Simulation summary

## WMoO6, sheet
DFT (LDA) results
remark: doubtful
electron affinity (EA): 7.42 eV

## Hf3Si3N8 (space group P-6)
vdW-DF2 results
computed band-gap energy: 2.47 eV

## In$_{2}$GaAs$_{2}$Sb (space group P-3m1, trigonal), -2.4% biaxial strain in the (0001) plane
MACE-MPA-0 (machine-learned potential) results
atomic volume: 23.2 Å³/atom

## HfSi$_{4}$C$_{5}$ (space group I-4m2, tetragonal)
DFT-PBEsol results
remark: without LO-TO splitting
highest Γ-point phonon frequency: 862 cm⁻¹